Crystal	Functional	Most stable charge with Fermi level in mid gap [e]
Hf on Zr's site in free-standing monolayer 1T-ZrS2	r2SCAN+rVV10	0.00